1. hydroxylated w-ZnO(0001) with a bridging OH coverage of 5.6 nm⁻², surface Zn atom (bonded to 3 O, and to O of the adsorbate; 1.2 Å below the adsorbate-free surface's top heavy atom) beside the adsorbed product of the step O-SnCl3* + H2O → O-SnCl2(OH)* + HCl (earlier: SnCl4 binds at O-H and loses Cl as HCl), surface coverage 0.92 nm⁻²: HSE06 ΔSCF on r2SCAN+rVV10 geometries (remark: its lab check passed, but had no case like this; the slab has an unscreened polarization field; the slab's own field lowers the top's lines by roughly 0.2 eV against the substrate's; its calibration, in a metal, may not carry over; the product may have lower forms) Zn 2p3/2 core ionization energy (relative to the vacuum level of the surface with no adsorbate, calibrated using one experimental peak) 1024.38 eV